DFT results

bare (100) face of germanium (asymmetric dimers, p(2×2) periodicity) versus noncrystalline SiO<sub>2</sub> carrying 4.1 OH groups per square nanometre, initial uptake of SiH4 with no inhibitor, P<sub>prec</sub> = 10 Pa by transition-state theory on optB88-vdW//r2SCAN+rVV10 (no better than guessing on published processes) (remark: r2SCAN+rVV10 missed its lab check on sticking probabilities; first steps on ideal surfaces, not a film's selectivity; one patch of a glass that a learned potential made; the limits are for a further step that takes 1 s or no time; the slab has a lower form; this approach missed its lab check on selectivity) -> log10 relative uptake rate (bare Ge vs. SiO<sub>2</sub>, 400 °C, lower limit) 4.8, log10 relative uptake rate (bare Ge vs. SiO<sub>2</sub>, 500 °C, lower limit) 2.8, log10 relative uptake rate (bare Ge vs. SiO<sub>2</sub>, 600 °C, lower limit) 1.2, upper bound of log₁₀ of the uptake rate on bare germanium relative to SiO<sub>2</sub> at 400 °C 5.8, upper bound of log₁₀ of the uptake rate on bare germanium relative to SiO<sub>2</sub> at 500 °C 5.2, upper bound of log₁₀ of the uptake rate on bare germanium relative to SiO<sub>2</sub> at 600 °C 4.8